Calculated properties

| crystal | symmetry | case | method | remark | γ$_{surf}$ [J m⁻²] |
|---|---|---|---|---|---|
| Ga1 Hf6 P2(10-10) surface | P-62m, No. 189 | 18.5 Å film | r²SCAN | - | 1.91 |
| Bi2 O6 Zn1(10-11) surface | P-31m, No. 162 | 9.7 Å film | optPBE-vdW | doubtful: it includes the strain energy of another functional's geometry | 0.70 |
| In5PAs2Sb2 | Imm2 | (100) surface, 4.4 Å film | r²SCAN | - | 0.43 |
| Ba2 Br2 C1 N2(010) surface | C2/m, No. 12 | 4.6 Å film | HSE | - | 0.27 |
| Au3 Sb2(11-20) surface | R-3m, No. 166 | 5.9 Å film | HSE | doubtful: it includes the strain energy of another functional's geometry | 0.59 |
| Ga2 Hf1 Zr1(100) surface | I-4m2, No. 119 | 9.6 Å film | r2SCAN+rVV10 | - | 2.38 |
| Ba2 Ir1 O6(110) surface | Fm-3m, No. 225 | 8.6 Å film | GGA-PBEsol | - | 0.39 |
| Mg1 Sr1 Zn1(11-20) surface | P-6m2, No. 187 | 12.0 Å film | GGA-PBEsol | - | 0.68 |